DFT results

When the band of the C-C stretch of CH bonded to two C and Ru (mixed with the skeletal bend at CH bonded to two C and Ru; bend of CH bonded to two C and Ru; the lower in wavenumber of 2 such; one mode per cell) at the reacting site after the step Ru(chd)(CO)3 → Ru(chd)(CO)2* + CO (chd = 1,3-cyclohexadiene) on α-cristobalite SiO₂(101) surface with 4.9 single silanol groups per nm² (1.6 nm² cell) is calculated with rev-vdW-DF2 (remark: the product may have lower forms), the mean length of the bonds involved in the stretch is 1.435 angstrom.